We ran HSE12s on the (001) surface of Pd2PtHf (Cmcm) (film 4.6 angstroms in thickness) and found that its density of states within about 0.2 eV of the Fermi level is 0.308 states/eV per atom.

We ran r2SCAN+SOC on the (10-10) surface of InY3Mg2 (P-3m1) (film 9.1 angstroms in thickness) and found that its density of states within about 0.2 eV of the Fermi level is 1.107 states/eV per atom.

We ran r²SCAN on the (001) surface of dinickel boride (Ni2B) (Pnma) (film 12.5 angstroms in thickness) and found that its density of states within about 0.2 eV of the Fermi level is 0.574 states/eV per atom.

When the (10-10) surface of Zn6HfSc2 (P6/mmm) (film 12.9 angstroms in thickness) is calculated with HISS, the density of states within about 0.2 eV of the Fermi level is 0.640 states/eV per atom.

We ran r2SCAN+rVV10 on NiTa (P4/nmm) and found that its density of states within about 0.2 eV of the Fermi level is 0.499 states/eV per atom and its mean Fermi velocity is 4.587 10⁵ m/s.

When the (10-10) surface of dinickel silicide (Ni2Si) (P-62m) (film 11.1 angstroms in thickness) is calculated with HSE, the density of states within about 0.2 eV of the Fermi level is 0.324 states/eV per atom.

We ran r2SCAN+D3(BJ) on a sheet of Ta2WS5Se (Cm) (2 layers) and found that its density of states within about 0.2 eV of the Fermi level is 0.540 states/eV per atom.

We ran HSE on the (11-20) surface of HfScN2 (R-3m) (film 7.9 angstroms in thickness) and found that its density of states within about 0.2 eV of the Fermi level is 0.374 states/eV per atom.

We ran r2SCAN+SOC on the (100) surface of IrSrGe3 (I4mm) (film 8.9 angstroms in thickness) and found that its density of states within about 0.2 eV of the Fermi level is 0.440 states/eV per atom.

We ran r2SCAN+rVV10 on the (100) surface of In7Au2Sr3 (C2/m) (film 10.0 angstroms in thickness) and found that its density of states within about 0.2 eV of the Fermi level is 0.487 states/eV per atom.

When the (110) surface of V2Ir3Al (P4/mmm) (5.9 Å film) is calculated with HSEsol+SOC, the density of states within about 0.2 eV of the Fermi level is 0.613 states/eV per atom.

When the (001) surface of CmAs (Fm-3m) (film 11.6 angstroms in thickness) is calculated with DFT-LDA, the density of states within about 0.2 eV of the Fermi level is 2.336 states/eV per atom, the spin polarisation near the Fermi level is 3.32 % and the largest spin moment on one atom is 6.637 μB.

When the (001) surface of Nb2Ti5 (C2/c) (film 8.0 angstroms in thickness) is calculated with GGA-PBEsol, the density of states within about 0.2 eV of the Fermi level is 1.496 states/eV per atom.

When the (110) surface of Cr2MoW3 (P4/mmm) (film 6.5 angstroms in thickness) is calculated with GGA-PBEsol, the density of states within about 0.2 eV of the Fermi level is 0.962 states/eV per atom.

We ran HSE on a (010) slab of Ni5Si (thickness t ≈ 11 Å) and found that its density of states within about 0.2 eV of the Fermi level is 0.238 states/eV per atom, its spin polarisation near the Fermi level is -1.68 % and its largest spin moment on one atom is 0.819 μB.

When the (110) surface of Sc2In3 (P4/m) (10.0 Å film) is calculated with DFT-LDA, the density of states within about 0.2 eV of the Fermi level is 0.877 states/eV per atom.

When the (10-10) surface of VMgN2 (R-3m) (film 5.8 angstroms in thickness) is calculated with r²SCAN, the density of states within about 0.2 eV of the Fermi level is 0.131 states/eV per atom, the spin polarisation near the Fermi level is 79.81 % and the largest spin moment on one atom is 1.577 μB.

We ran r²SCAN on the (100) surface of Y2LaMg5 (I4/mmm) (film 13.2 angstroms in thickness) and found that its density of states within about 0.2 eV of the Fermi level is 0.983 states/eV per atom.

When the (11-20) surface of Ca2Mg6Y (P6/mmm) (13.6 Å film) is calculated with r2SCAN+SOC (remark: doubtful), the density of states within about 0.2 eV of the Fermi level is 0.999 states/eV per atom.

When the (110) surface of ZnZrSc4 (P4/mmm) (film 9.1 angstroms in thickness) is calculated with HSE, the density of states within about 0.2 eV of the Fermi level is 0.844 states/eV per atom.

When SnPd (P63/mmc) is calculated with optB88-vdW, the density of states within about 0.2 eV of the Fermi level is 0.475 states/eV per atom and the mean Fermi velocity is 8.045 10⁵ m/s.

We ran TM on the (10-10) surface of PdRh (P-3m1) (film 9.4 angstroms in thickness) and found that its density of states within about 0.2 eV of the Fermi level is 1.807 states/eV per atom.

We ran r²SCAN on TaVW4 (P4/mmm) and found that its density of states within about 0.2 eV of the Fermi level is 0.418 states/eV per atom.

We ran HSE on the (110) surface of MoPt2SiGe2 (Pmc21) (9.9 Å film) and found that its density of states within about 0.2 eV of the Fermi level is 0.292 states/eV per atom.